DFT results

Mg2PdO4 in Cmmm, holes by HSE06 + spin-orbit coupling => Seebeck coefficient (1e+18 cm⁻³ doping, 600 K) 721 μV/K, Seebeck coefficient (1e+19 cm⁻³ doping, 600 K) 523 μV/K, Seebeck coefficient (1e+20 cm⁻³ doping, 600 K) 330 μV/K, Seebeck coefficient (1e+21 cm⁻³ doping, 600 K) 176 μV/K
BaAg2O4 in I4_1/a, tetragonal, valence-band holes by HSE06 + spin-orbit coupling (remark: The holes are so heavy that they may hop rather than move in bands, which the calculation assumes) => Seebeck coefficient (1e+18 cm⁻³ doping, 600 K) 861 μV/K, Seebeck coefficient (1e+19 cm⁻³ doping, 600 K) 662 μV/K, Seebeck coefficient (1e+20 cm⁻³ doping, 600 K) 464 μV/K, Seebeck coefficient (1e+21 cm⁻³ doping, 600 K) 266 μV/K
BaCaMgBi2 in Cmc2_1, orthorhombic, electron transport by r2SCAN + spin-orbit coupling (remark: The undoped crystal's own electrons and holes change the coefficient by 10 μV/K or more up to 10¹⁸ per cm³ at 300 K, up to 10¹⁹ at 600 K and up to 10²⁰ at 900 K, and the second set's often at heavier doping and lower temperature too. Those values hang on the gap, and on giving electrons and holes the same relaxation time. r2SCAN usually makes a gap too narrow. HSE06 gives these bands a gap of 0.11 eV) => Seebeck coefficient (1e+18 cm⁻³ doping, 600 K) -17 μV/K
β-GaS in P63/mmc, holes by r2SCAN + spin-orbit coupling => Seebeck coefficient (1e+21 cm⁻³ doping, 600 K) 58 μV/K
BaCaGaF7 in P2/c, monoclinic, valence-band holes by r2SCAN + spin-orbit coupling (remark: The holes are so heavy that they may hop rather than move in bands, which the calculation assumes) => Seebeck coefficient (1e+18 cm⁻³ doping, 600 K) 780 μV/K, Seebeck coefficient (1e+19 cm⁻³ doping, 600 K) 582 μV/K, Seebeck coefficient (1e+20 cm⁻³ doping, 600 K) 383 μV/K, Seebeck coefficient (1e+21 cm⁻³ doping, 600 K) 181 μV/K
ZrSnO4 in I-4m2, tetragonal, valence-band holes by HSE06 + spin-orbit coupling => Seebeck coefficient (1e+18 cm⁻³ doping, 600 K) 850 μV/K, Seebeck coefficient (1e+19 cm⁻³ doping, 600 K) 652 μV/K, Seebeck coefficient (1e+20 cm⁻³ doping, 600 K) 455 μV/K, Seebeck coefficient (1e+21 cm⁻³ doping, 600 K) 271 μV/K
lanthanum tritelluride (LaTe3) in Cmcm, orthorhombic, electron transport by r2SCAN + spin-orbit coupling (remark: The undoped crystal's own electrons and holes change the coefficient by 10 μV/K or more up to 10²¹ per cm³ at 300 K, up to 10²¹ at 600 K and up to 10²¹ at 900 K, and the second set's often at heavier doping and lower temperature too. Those values hang on the overlap, and on giving electrons and holes the same relaxation time. r2SCAN can close a real gap. HSE06 gives these bands no gap) => Seebeck coefficient (1e+21 cm⁻³ doping, 600 K) -2 μV/K
ZnGeAs2 in P-4m2, holes by HSE06 + spin-orbit coupling => Seebeck coefficient (1e+18 cm⁻³ doping, 600 K) -69 μV/K, Seebeck coefficient (1e+19 cm⁻³ doping, 600 K) 127 μV/K, Seebeck coefficient (1e+20 cm⁻³ doping, 600 K) 165 μV/K, Seebeck coefficient (1e+21 cm⁻³ doping, 600 K) 68 μV/K
SiAs4Te7 in P-3m1, electrons by HSE06 + spin-orbit coupling => Seebeck coefficient (1e+18 cm⁻³ doping, 600 K) -62 μV/K, Seebeck coefficient (1e+19 cm⁻³ doping, 600 K) -145 μV/K
bismuth octaborate (Bi2B8O15) in P-1, triclinic, electron transport by HSE06 + spin-orbit coupling (remark: The electrons are so heavy that they may hop rather than move in bands, which the calculation assumes) => Seebeck coefficient (1e+18 cm⁻³ doping, 600 K) -743 μV/K, Seebeck coefficient (1e+19 cm⁻³ doping, 600 K) -544 μV/K, Seebeck coefficient (1e+20 cm⁻³ doping, 600 K) -346 μV/K, Seebeck coefficient (1e+21 cm⁻³ doping, 600 K) -149 μV/K
full-Heusler Ru2TiGe, electron transport by HSE06 + spin-orbit coupling => Seebeck coefficient (1e+18 cm⁻³ doping, 600 K) -670 μV/K, Seebeck coefficient (1e+19 cm⁻³ doping, 600 K) -503 μV/K, Seebeck coefficient (1e+20 cm⁻³ doping, 600 K) -320 μV/K, Seebeck coefficient (1e+21 cm⁻³ doping, 600 K) -190 μV/K
Bi4SiSe7 in P-3m1, trigonal, valence-band holes by r2SCAN + spin-orbit coupling (remark: The undoped crystal's own electrons and holes change the coefficient by 10 μV/K or more up to 10¹⁹ per cm³ at 300 K, up to 10²⁰ at 600 K and up to 10²¹ at 900 K, and the second set's often at heavier doping and lower temperature too. Those values, of which some even have their sign reversed, hang on the gap, and on giving electrons and holes the same relaxation time. r2SCAN usually makes a gap too narrow. HSE06 gives these bands a gap of 0.22 eV) => Seebeck coefficient (1e+19 cm⁻³ doping, 600 K) -34 μV/K
AsTe in P-3m1, trigonal, valence-band holes by r2SCAN + spin-orbit coupling (remark: The undoped crystal's own electrons and holes change the coefficient by 10 μV/K or more up to 10¹⁹ per cm³ at 300 K, up to 10²⁰ at 600 K and up to 10²⁰ at 900 K, and the second set's often at heavier doping and lower temperature too. Those values, of which some even have their sign reversed, hang on the overlap, and on giving electrons and holes the same relaxation time. r2SCAN can close a real gap) => Seebeck coefficient (1e+18 cm⁻³ doping, 600 K) -23 μV/K, Seebeck coefficient (1e+19 cm⁻³ doping, 600 K) -14 μV/K, Seebeck coefficient (1e+21 cm⁻³ doping, 600 K) 37 μV/K
Aurivillius-phase Bi2W2O9 in Pbcn, orthorhombic, valence-band holes by r2SCAN + spin-orbit coupling => Seebeck coefficient (1e+18 cm⁻³ doping, 600 K) 783 μV/K, Seebeck coefficient (1e+19 cm⁻³ doping, 600 K) 584 μV/K, Seebeck coefficient (1e+20 cm⁻³ doping, 600 K) 387 μV/K, Seebeck coefficient (1e+21 cm⁻³ doping, 600 K) 200 μV/K
HfSiTe in P4/nmm, electrons by HSE06 + spin-orbit coupling => Seebeck coefficient (1e+19 cm⁻³ doping, 600 K) -3 μV/K, Seebeck coefficient (1e+21 cm⁻³ doping, 600 K) 0 μV/K
cesium magnesium hexacyanoferrate(II) (Cs2MgFe(CN)6) in Fm-3m, cubic, electron transport by HSE06 + spin-orbit coupling => Seebeck coefficient (1e+18 cm⁻³ doping, 600 K) -746 μV/K, Seebeck coefficient (1e+19 cm⁻³ doping, 600 K) -548 μV/K, Seebeck coefficient (1e+20 cm⁻³ doping, 600 K) -352 μV/K, Seebeck coefficient (1e+21 cm⁻³ doping, 600 K) -172 μV/K
LaAgSnTe3 in P21/m, holes by r2SCAN + spin-orbit coupling (remark: The undoped crystal's own electrons and holes change the coefficient by 10 μV/K or more up to 10¹⁸ per cm³ at 900 K, and the second set's often at heavier doping and lower temperature too. Those values hang on the gap, and on giving electrons and holes the same relaxation time. r2SCAN usually makes a gap too narrow. HSE06 gives these bands a gap of 1.11 eV) => Seebeck coefficient (1e+21 cm⁻³ doping, 600 K) 53 μV/K
lutetium orthovanadate (LuVO4) in Cmcm, orthorhombic, valence-band holes by HSE06 + spin-orbit coupling => Seebeck coefficient (1e+18 cm⁻³ doping, 600 K) 753 μV/K, Seebeck coefficient (1e+19 cm⁻³ doping, 600 K) 555 μV/K, Seebeck coefficient (1e+20 cm⁻³ doping, 600 K) 357 μV/K, Seebeck coefficient (1e+21 cm⁻³ doping, 600 K) 168 μV/K
ZrGeTe in P4/nmm, holes by HSE06 + spin-orbit coupling => Seebeck coefficient (1e+18 cm⁻³ doping, 600 K) 0 μV/K, Seebeck coefficient (1e+19 cm⁻³ doping, 600 K) 0 μV/K, Seebeck coefficient (1e+20 cm⁻³ doping, 600 K) 0 μV/K, Seebeck coefficient (1e+21 cm⁻³ doping, 600 K) -2 μV/K
La2ZnO4 in Pnma, orthorhombic, electron transport by HSE06 + spin-orbit coupling => Seebeck coefficient (1e+21 cm⁻³ doping, 600 K) -28 μV/K
LaYCu2O4 in P-3m1, trigonal, valence-band holes by HSE06 + spin-orbit coupling => Seebeck coefficient (1e+18 cm⁻³ doping, 600 K) 824 μV/K, Seebeck coefficient (1e+19 cm⁻³ doping, 600 K) 626 μV/K, Seebeck coefficient (1e+20 cm⁻³ doping, 600 K) 428 μV/K, Seebeck coefficient (1e+21 cm⁻³ doping, 600 K) 229 μV/K
BaSc2Si3O10 in P2_1/m, monoclinic, electron transport by HSE06 + spin-orbit coupling (remark: The electrons are so heavy that they may hop rather than move in bands, which the calculation assumes) => Seebeck coefficient (1e+18 cm⁻³ doping, 600 K) -840 μV/K, Seebeck coefficient (1e+19 cm⁻³ doping, 600 K) -641 μV/K, Seebeck coefficient (1e+20 cm⁻³ doping, 600 K) -443 μV/K, Seebeck coefficient (1e+21 cm⁻³ doping, 600 K) -245 μV/K
cesium uranyl tetrachloride (Cs2UO2Cl4) in C2/m, monoclinic, valence-band holes by HSE06 + spin-orbit coupling (remark: The holes are so heavy that they may hop rather than move in bands, which the calculation assumes) => Seebeck coefficient (1e+18 cm⁻³ doping, 600 K) 796 μV/K, Seebeck coefficient (1e+19 cm⁻³ doping, 600 K) 598 μV/K, Seebeck coefficient (1e+20 cm⁻³ doping, 600 K) 399 μV/K, Seebeck coefficient (1e+21 cm⁻³ doping, 600 K) 200 μV/K
Ge5Te4Se in C2/m, electrons by HSE06 + spin-orbit coupling => Seebeck coefficient (1e+21 cm⁻³ doping, 600 K) -126 μV/K
MoNiP2 in P63/mmc, electrons by r2SCAN + spin-orbit coupling (remark: The undoped crystal's own electrons and holes change the coefficient by 10 μV/K or more up to 10²¹ per cm³ at 300 K, up to 10²¹ at 600 K and up to 10²¹ at 900 K, and the second set's often at heavier doping and lower temperature too. Those values hang on the overlap, and on giving electrons and holes the same relaxation time. r2SCAN can close a real gap. HSE06 gives these bands no gap) => Seebeck coefficient (1e+18 cm⁻³ doping, 600 K) -3 μV/K, Seebeck coefficient (1e+19 cm⁻³ doping, 600 K) -3 μV/K, Seebeck coefficient (1e+20 cm⁻³ doping, 600 K) -4 μV/K, Seebeck coefficient (1e+21 cm⁻³ doping, 600 K) -6 μV/K
copper vanadium selenide (Cu3VSe4) in P-43m, cubic, electron transport by HSE06 + spin-orbit coupling => Seebeck coefficient (1e+18 cm⁻³ doping, 600 K) -781 μV/K, Seebeck coefficient (1e+19 cm⁻³ doping, 600 K) -583 μV/K, Seebeck coefficient (1e+20 cm⁻³ doping, 600 K) -386 μV/K, Seebeck coefficient (1e+21 cm⁻³ doping, 600 K) -198 μV/K
NaC3H2O3N3·H2O in P-1, holes by HSE06 + spin-orbit coupling (remark: The holes are so heavy that they may hop rather than move in bands, which the calculation assumes) => Seebeck coefficient (1e+18 cm⁻³ doping, 600 K) 803 μV/K, Seebeck coefficient (1e+19 cm⁻³ doping, 600 K) 605 μV/K, Seebeck coefficient (1e+20 cm⁻³ doping, 600 K) 406 μV/K, Seebeck coefficient (1e+21 cm⁻³ doping, 600 K) 206 μV/K
AuAlSe2 in P42/m, electrons by HSE06 + spin-orbit coupling => Seebeck coefficient (1e+18 cm⁻³ doping, 600 K) -658 μV/K, Seebeck coefficient (1e+19 cm⁻³ doping, 600 K) -460 μV/K, Seebeck coefficient (1e+20 cm⁻³ doping, 600 K) -268 μV/K, Seebeck coefficient (1e+21 cm⁻³ doping, 600 K) -108 μV/K
AuInSnSe3 in Cmcm, electrons by HSE06 + spin-orbit coupling => Seebeck coefficient (1e+21 cm⁻³ doping, 600 K) -70 μV/K
Ca2SnO2S2 in C2/m, monoclinic, valence-band holes by HSE06 + spin-orbit coupling => Seebeck coefficient (1e+18 cm⁻³ doping, 600 K) 739 μV/K, Seebeck coefficient (1e+19 cm⁻³ doping, 600 K) 541 μV/K, Seebeck coefficient (1e+20 cm⁻³ doping, 600 K) 344 μV/K, Seebeck coefficient (1e+21 cm⁻³ doping, 600 K) 161 μV/K